First-principles data

| Crystal | Space group | Case | Method | Remark | Result |
|---|---|---|---|---|---|
| hexagonal ordered W0.4Mo0.6N | P-6m2, hexagonal | uniaxial ε_[0001] = +2.4%, ε⊥ = 0 | DFT (PBE) | doubtful | density of states at the Fermi level 0.636 states/eV per atom; energy relative to the unstrained cell 11.70 meV/atom |
| trigonal WTaVC3 | P3m1, trigonal | - | DFT (PBE) | - | density of states at the Fermi level 0.475 states/eV per atom |
| trigonal Mn2AsBr | P3m1, trigonal | 2 GPa | r²SCAN+rVV10 | - | density of states at the Fermi level 0.303 states/eV per atom; mean Fermi velocity 2.032 10⁵ m/s; largest spin moment on one atom 3.947 μB |
| 6R-CaGe2 | R-3m | - | PBE+D3(BJ) | - | density of states at the Fermi level 0.148 states/eV per atom |
| AlRe3 | Fm-3m | - | DFT-LDA | doubtful | density of states at the Fermi level 0.950 states/eV per atom; mean Fermi velocity 3.341 10⁵ m/s |
| TaGe | F-43m | - | DFT (PBEsol) | - | density of states at the Fermi level 0.828 states/eV per atom; mean Fermi velocity 3.881 10⁵ m/s |
| alpha-tantalum hemicarbide | - | (0001) in-plane biaxial strain of +2.4% | DFT (PBEsol) | - | density of states at the Fermi level 0.250 states/eV per atom; mean Fermi velocity 3.925 10⁵ m/s; energy relative to the unstrained cell 26.87 meV/atom; mean in-plane stress, positive in tension 12.61 GPa |
| CoNiGeSi | P21 | -1.5% biaxial strain in the (100) plane, other dimensions held | PW91 | - | density of states at the Fermi level 0.466 states/eV per atom |
| orthorhombic Sn2NiCu5 | Amm2, orthorhombic | 5 GPa | DFT-LDA | - | density of states at the Fermi level 0.374 states/eV per atom |
| tetragonal VTiCa2O6 | P4/mmm, tetragonal | 1.5 GPa | DFT (PBEsol) | doubtful | density of states at the Fermi level 0.268 states/eV per atom; largest spin moment on one atom 0.324 μB |
| cubic titanium monocarbide | Fm-3m, cubic | in the unit cell of VC | PW91 | - | density of states at the Fermi level 0.131 states/eV per atom |
| orthorhombic VTiSi2 | Cmmm, orthorhombic | - | LDA (VWN) | - | density of states at the Fermi level 0.650 states/eV per atom; mean Fermi velocity 3.283 10⁵ m/s |